DFT results

* hexagonal CsNdS2 (P6_3/mmc), (0001) in-plane biaxial strain of +1.5%: PBEsol strain normal to the (0001) plane -0.999 %